Calculated properties

[transition-state theory on rev-vdW-DF2//r2SCAN+rVV10] otherwise H-covered Si(001)-2×1, reaction P(SiH3)3(g) → P(SiH3)2* + SiH3* (dissociative adsorption) at the two atoms of one dimer (bare Si and bare Si), 2.36 nm² cell (remark: r2SCAN+rVV10 missed its lab check on barriers): log10(rate/s⁻¹) per free site from the gas at 1 Torr, 1000 °C = 4.2, log10(k/s⁻¹) from the adsorbed state at 400 °C = 10.8, log10(k/s⁻¹) from the adsorbed state at 600 °C = 11.2, log10(k/s⁻¹) from the adsorbed state at 800 °C = 11.5, log10(k/s⁻¹) from the adsorbed state at 1000 °C = 11.7
[transition-state theory on RPBE//r2SCAN+rVV10] hydroxylated α-cristobalite SiO2(101) with 4.9 single silanols per nm², reaction O-HfBr3* + H → O-HfBr2* + HBr (ligand's removal by a hydrogen atom; following O-H* + HfBr4 → O-HfBr3* + HBr; the grafted Hf is bonded to one O and one OH of the surface), 1.63 nm² surface cell (remark: not checked against measurements; a lower path may exist; the products lie above the transition state): log10(rate/s⁻¹) per free site from the gas at 1 Torr, 100 °C = -3.7, log10(rate/s⁻¹) per free site from the gas at 1 Torr, 200 °C = -1.8, log10(rate/s⁻¹) per free site from the gas at 1 Torr, 300 °C = -0.7, log10(rate/s⁻¹) per free site from the gas at 1 Torr, 400 °C = 0.2